Calculated properties

Crystal & Space group & Method & Result & measured \\
\hline
AgZn2InS4 & Pmn21 & r²SCAN & ρ 4.56 g/cm3; ΔE vs. competing phases 14 meV per atom; crystal binding energy relative to isolated atoms 3.27 eV/atom & - \\
Cs3Al3Ti4SiO16 & P-42m & r²SCAN & ρ 2.94 g/cm3; ΔE vs. competing phases 66 meV per atom; crystal binding energy relative to isolated atoms 6.08 eV/atom & - \\
Zr2BeBN & R3m & PBEsol & ρ 6.27 g/cm3; ΔE vs. competing phases -8 meV per atom; Fermi-level density of states 0.11 per eV per atom & - \\
Be2VN3 & Cmc2_1 & r²SCAN & ρ 3.52 g/cm3 & - \\
Ag2Bi4WO10 & Pc & optB86b-vdW & ρ 9.13 g/cm3; ΔE vs. competing phases 17 meV per atom & - \\
Tl2In10Sn3Te19 & C2 & r2SCAN+rVV10 & ρ 5.84 g/cm3; ΔE vs. competing phases 25 meV per atom; crystal binding energy relative to isolated atoms 3.01 eV/atom & - \\
TiTaO4 & F222 & r2SCAN+U & ρ 6.43 g/cm3; ΔE vs. competing phases 58 meV per atom; Fermi-level density of states 0.10 per eV per atom & - \\
Hg2SnS2Br2 & P2_1/c & r2SCAN+rVV10 & ρ 6.34 g/cm3; ΔE vs. competing phases 8 meV per atom; crystal binding energy relative to isolated atoms 2.51 eV/atom & - \\
K18Pr16Se3S32 & P2 & r2SCAN+rVV10 & ρ 3.62 g/cm3; ΔE vs. competing phases 4 meV per atom; Fermi-level density of states 0.00 per eV per atom & - \\
PbSe3 & P21/m & r2SCAN+rVV10 & ρ 6.25 g/cm3; ΔE vs. competing phases 93 meV per atom; crystal binding energy relative to isolated atoms 3.04 eV/atom & - \\
GdYO2Te & I4mm & r²SCAN & ρ 6.91 g/cm3; ΔE vs. competing phases 1 meV per atom; crystal binding energy relative to isolated atoms 6.44 eV/atom & - \\
AgAlGe2As4 & I-4 & r²SCAN & ρ 5.12 g/cm3; ΔE vs. competing phases 62 meV per atom; crystal binding energy relative to isolated atoms 3.34 eV/atom & - \\
Be2GeS4 & I-4 & r2SCAN+rVV10 & ρ 3.01 g/cm3; ΔE vs. competing phases 35 meV per atom; crystal binding energy relative to isolated atoms 4.29 eV/atom & - \\
BeCo2O4 & Fd-3m & r²SCAN & ρ 5.62 g/cm3; ΔE vs. competing phases 18 meV per atom; crystal binding energy relative to isolated atoms 5.30 eV/atom & - \\
LiGaAs4 & P2_1/c & r2SCAN+rVV10 & ρ 4.34 g/cm3; ΔE vs. competing phases 69 meV per atom; crystal binding energy relative to isolated atoms 3.09 eV/atom & - \\
Mg2Zn2Te3I2 & I-4m2 & r2SCAN+rVV10 & ρ 4.53 g/cm3; ΔE vs. competing phases 35 meV per atom; crystal binding energy relative to isolated atoms 2.77 eV/atom & - \\
LiAlTiSe4 & P2/m & r²SCAN & ρ 4.43 g/cm3; ΔE vs. competing phases 88 meV per atom; crystal binding energy relative to isolated atoms 4.04 eV/atom & - \\
ilmenite-type lithium tantalate & - & r²SCAN & ρ 7.01 g/cm3; ΔE vs. competing phases 53 meV per atom; crystal binding energy relative to isolated atoms 6.50 eV/atom & LiTaO3 (3m, R3c): density = 7.45 g/cm³ (single crystal) \\
Li2ZrBi2 & P-3m1 & r²SCAN & ρ 7.05 g/cm3; ΔE vs. competing phases 32 meV per atom; crystal binding energy relative to isolated atoms 3.18 eV/atom; Fermi-level density of states 0.19 per eV per atom & - \\
Y2MnCo3 & R-3m & r²SCAN & ρ 6.95 g/cm3; ΔE vs. competing phases 55 meV per atom; crystal binding energy relative to isolated atoms 4.37 eV/atom; Fermi-level density of states 0.78 per eV per atom & - \\
Sc2CF2 & C2/m & r²SCAN & ρ 3.04 g/cm3; ΔE vs. competing phases 160 meV per atom; crystal binding energy relative to isolated atoms 6.02 eV/atom & - \\
MnPtO4 & P2/m & r²SCAN & ρ 8.69 g/cm3; ΔE vs. competing phases 23 meV per atom; crystal binding energy relative to isolated atoms 4.65 eV/atom & - \\
NaGeB3 & Pnnm & r²SCAN & ρ 3.46 g/cm3; ΔE vs. competing phases 41 meV per atom; crystal binding energy relative to isolated atoms 4.80 eV/atom & - \\
TaAu2 & P6/mmm & r2SCAN+rVV10 & ρ 18.82 g/cm3; crystal binding energy relative to isolated atoms 5.39 eV/atom; Fermi-level density of states 0.271 per eV per atom & - \\
CdZn2Sb3 & P2_1/c & r²SCAN & ρ 6.19 g/cm3; crystal binding energy relative to isolated atoms 2.01 eV/atom & - \\
Hf2Co3Ni & R-3m & r²SCAN & ρ 12.01 g/cm3; crystal binding energy relative to isolated atoms 5.58 eV/atom; Fermi-level density of states 0.70 per eV per atom & - \\
lead molybdate & P2_1/c & r²SCAN & ρ 7.29 g/cm3; ΔE vs. competing phases 56 meV per atom; crystal binding energy relative to isolated atoms 5.22 eV/atom & PbMoO4 (I41/a): density = 6.95 g/cm³ (X-ray density) \\
Ca2CrVO6 & P2_1/c & r2SCAN+U & ρ 4.36 g/cm3 & - \\
LiBa3CeMgCd4As7 & R3m & r²SCAN & ρ 5.61 g/cm3; ΔE vs. competing phases 24 meV per atom; crystal binding energy relative to isolated atoms 3.20 eV/atom & - \\
GaGe2Si4As & R3m & r²SCAN & ρ 3.90 g/cm3; ΔE vs. competing phases 34 meV per atom; crystal binding energy relative to isolated atoms 4.10 eV/atom & - \\
PbSi2O6 & P4_2/mnm & r2SCAN+rVV10 & ρ 6.95 g/cm3; ΔE vs. competing phases 243 meV per atom; crystal binding energy relative to isolated atoms 5.45 eV/atom & - \\
Ir2Si & Fm-3m & LDA & ρ 15.91 g/cm3; ΔE vs. competing phases 70 meV per atom; Fermi-level density of states 0.80 per eV per atom & Ir2Si (Pnma): density = 17.066 g/cm³ (X-ray) \\